Calculated properties

## AlHf4N3 (space group P63/mmc), (10-10) surface
r²SCAN results
WF: 3.09 eV

## HfCl2 (space group #194)
r2SCAN+rVV10 results
mean atomic volume: 20.7 Å³ per atom